gallium zinc oxide (amorphous, 1 Ga per 1 Zn), Zn atom (bonded to 4 O; 3.76 Å from the defect) at an O vacancy (charge +2; the missing O was bonded to 2 Ga and 1 Zn; nearest metals Ga at 2.7 Å, Ga at 3.2 Å, Ga at 3.3 Å, Zn at 3.4 Å and Ga at 3.5 Å) / HSE06 on r²SCAN geometries (remark: such values missed their lab check; a learned potential made the glass; includes a lasting rearrangement of the glass) / nuclear quadrupole coupling constant C_Q of ⁶⁷Zn: 17.5 MHz
amorphous Ga-Zn oxide (Ga:Zn = 1:5), Zn atom (bonded to 4 O; 2.56 Å from the defect) at an O vacancy holding one H (charge +1; as H on metal; the missing O was bonded to 4 Zn; nearest metals Zn at 1.8 Å, Zn at 1.9 Å, Zn at 2.6 Å, Zn at 2.7 Å and Zn at 3.1 Å) / r²SCAN (remark: such values missed their lab check; a learned potential made the glass) / nuclear quadrupole coupling constant C_Q of ⁶⁷Zn: 23.5 MHz / electric field gradient asymmetry parameter: 0.39
amorphous Ga-Zn oxide (Ga:Zn = 1:2), Zn atom (bonded to 4 O at 1.89 to 2.02 Å) (the lower in coupling of 2 such), defect-free, quenched sample 7 / r²SCAN with semicore states (remark: such values missed their lab check; a learned potential made the glass) / nuclear quadrupole coupling constant C_Q of ⁶⁷Zn: -20.0 MHz
indium zinc oxide (amorphous, 1 In per 3 Zn), Zn atom (bonded to 3 O and 1 H; to 4 O without the defect; 1.73 Å from the defect) at an O vacancy with one H 3.4 Å away (charge -1; as H on metal; the missing O was bonded to 3 In and 1 Zn; the metals nearest to the vacant site are In at 1.7 Å, Zn at 2.0 Å, Zn at 2.2 Å, Zn at 2.7 Å and Zn at 3.0 Å) / r²SCAN (remark: such values missed their lab check; a learned potential made the glass; it may ionize in a larger cell; metals trap two of the electrons, and in HSE06 such forms are almost never as stable as charge +1) / nuclear quadrupole coupling constant C_Q of ⁶⁷Zn: 14.0 MHz / electric field gradient asymmetry parameter: 0.83
amorphous InGaZnO4 of low density (4.75 g/cm³), Zn atom (bonded to 4 O; 2.49 Å from the defect) at an O vacancy (charge 0; the missing O was bonded to 2 In and 1 Ga; nearest metals In at 1.5 Å, Ga at 1.7 Å, Zn at 2.5 Å, In at 2.7 Å and Ga at 3.0 Å) / r²SCAN (remark: such values missed their lab check; a learned potential made the glass; includes a lasting rearrangement of the glass; the sign means little, as η is near 1) / nuclear quadrupole coupling constant C_Q of ⁶⁷Zn: -16.0 MHz / electric field gradient asymmetry parameter: 0.97
a-In–Ga–Zn–O with cation ratio In:Ga:Zn = 2:1:3, Zn atom (bonded to 4 O; 3.48 Å from the defect) at interstitial H (charge -1; as H on metal; nearest metals Zn at 1.5 Å, Zn at 1.8 Å, Zn at 1.9 Å, Zn at 2.9 Å and Zn at 3.4 Å) / HSE06 on r²SCAN geometries (remark: such values missed their lab check; a learned potential made the glass; usually not the lowest form at this charge; includes a lasting rearrangement of the glass) / nuclear quadrupole coupling constant C_Q of ⁶⁷Zn: 26.1 MHz
a-In–Ga–Zn–O with cation ratio In:Ga:Zn = 1:1:2, Zn atom (bonded to 4 O; 2.86 Å from the defect) at interstitial H (charge -1; as a hydroxyl; nearest metals Zn at 2.4 Å, In at 2.6 Å, In at 2.7 Å, Ga at 2.9 Å and Zn at 2.9 Å) / LAK on r²SCAN geometries (remark: such values missed their lab check; a learned potential made the glass; it may ionize in a larger cell; metals trap two of the electrons, and in HSE06 such forms are almost never as stable as charge +1; includes a lasting rearrangement of the glass) / nuclear quadrupole coupling constant C_Q of ⁶⁷Zn: 23.5 MHz
amorphous In-Zn oxide (In:Zn = 1:2), Zn atom (bonded to 4 O at 1.92 to 2.09 Å), defect-free, quenched sample 6 / r²SCAN with semicore states (remark: such values missed their lab check; a learned potential made the glass) / nuclear quadrupole coupling constant C_Q of ⁶⁷Zn: -23.6 MHz
a-In–Ga–Zn–O with cation ratio In:Ga:Zn = 2:3:1, Zn atom (bonded to 4 O; 2.50 Å from the defect) at interstitial H (charge -1; as a hydroxyl; nearest metals Zn at 2.4 Å, Zn at 2.5 Å, In at 2.6 Å, Ga at 2.9 Å and Ga at 3.3 Å) / LAK on r²SCAN geometries (remark: such values missed their lab check; a learned potential made the glass; metals trap two of the electrons, and in HSE06 such forms are almost never as stable as charge +1; includes a lasting rearrangement of the glass) / nuclear quadrupole coupling constant C_Q of ⁶⁷Zn: -17.4 MHz
indium zinc oxide (amorphous, 2 In per 1 Zn), Zn atom (bonded to 4 O; 3.72 Å from the defect) at interstitial H (charge -1; as H on metal; nearest metals In at 1.7 Å, Zn at 1.8 Å, In at 2.1 Å, In at 3.3 Å and In at 3.4 Å) / HSE06 on r²SCAN geometries (remark: such values missed their lab check; a learned potential made the glass; usually not the lowest form at this charge) / nuclear quadrupole coupling constant C_Q of ⁶⁷Zn: 42.0 MHz
amorphous In-Ga-Zn oxide (In:Ga:Zn = 4:2:3), Zn atom (bonded to 4 O; 3.96 Å from the defect) at an O vacancy with one H 2.7 Å away (charge -1; as H on metal; the missing O was bonded to 1 In, 1 Ga and 1 Zn; the metals nearest to the vacant site are Zn at 1.8 Å, In at 1.8 Å, In at 2.8 Å, In at 2.9 Å and Ga at 3.1 Å) / r²SCAN (remark: such values missed their lab check; a learned potential made the glass; metals trap two of the electrons, and in HSE06 such forms are almost never as stable as charge +1) / nuclear quadrupole coupling constant C_Q of ⁶⁷Zn: 15.8 MHz / electric field gradient asymmetry parameter: 0.28
gallium zinc oxide (amorphous, 5 Ga per 1 Zn), Zn atom (with a share of the trapped electrons; neighbours O at 1.95, 2.05 and 2.06 Å; nearest metal Ga at 2.46 Å; 4.11 Å from the defect) at interstitial H (charge -1; as a hydroxyl; nearest metals Ga at 2.4 Å, Ga at 2.5 Å, Zn at 2.8 Å, Ga at 2.9 Å and Ga at 3.0 Å) / r²SCAN (remark: such values missed their lab check; a learned potential made the glass; metals trap two of the electrons; includes a lasting rearrangement of the glass; the sign means little, as η is near 1) / nuclear quadrupole coupling constant C_Q of ⁶⁷Zn: -18.7 MHz / electric field gradient asymmetry parameter: 0.98